Calculated properties

r²SCAN predicts that CoAg24Sn7 (Imm2) has an energy of formation of 0.07 eV/atom.
r²SCAN predicts that CuIn₂Se₃Br (#8) has a density of 5.15 g/cm³, an energy above competing phases of 23 meV/atom and a cohesive energy of 3.17 eV/atom.
r²SCAN gives B20 PtAl (P213) a bulk modulus of 204 GPa.
r²SCAN gives a CsGeTaS₅(011) slab (#2) (remark: on (011), next to S and Ta) an energy of H2's fragments side by side in r2SCAN of 1.22 eV.
HSE predicts that Bi₂₄V₂O₄₁ (#16) has a volume of 16.4 Å³/atom.
r2SCAN+rVV10 predicts that the neutral Ag vacancy in RbAg₃Te₂ (#12) has a change of the net moment by a vacancy of 0.00 μB.
r²SCAN predicts that LaMnGe₂ (#11) has a bulk modulus of 71 GPa.
r2SCAN+rVV10 gives Y₃GaTe₂ (#12) a computed band gap of 0.00 eV.
r²SCAN gives a NbFeGe(010) slab (#189) a surface energy of 2.24 J/m2.
HSE06+D3 predicts that In₇AlSb₈ (#216) has an energy of formation of -0.12 eV/atom.
a learned potential, on slabs that it relaxed and DFT didn't gives Ga4Al2O9 (P-3c1) (face: (0 0 1)) a mean surface energy of the equilibrium shape, from slabs that a learned potential relaxed and DFT didn't of 1.73 J/m², a share of the equilibrium shape on its main form of face, from slabs that a learned potential relaxed and DFT didn't of 42 %, a flatness of the equilibrium shape, from slabs that a learned potential relaxed and DFT didn't of 1.26, an elongation of the equilibrium shape, from slabs that a learned potential relaxed and DFT didn't of 1, a sphericity of the equilibrium shape, from slabs that a learned potential relaxed and DFT didn't of 0.94 and a share of the equilibrium shape on {001}, from slabs that a learned potential relaxed and DFT didn't of 24.2 %.
r²SCAN predicts that Si₆₄O (#166) has a net moment of 0.00 μB/atom.
r²SCAN predicts that Ag₁₆Hg₇RhGe₈S₃₂ (#1) has a computed band gap of 0.75 eV.
HSE gives Na₃Y(CO₃)₃ (#40) a computed band gap of 6.97 eV.
r2SCANh predicts that Ca₈PbZn₇O₁₆ (#8) has an energy of formation of -2.31 eV/atom.
r²SCAN gives the (110) surface of Sc3ReO (Pm-3m) a surface energy of 1.34 J/m2.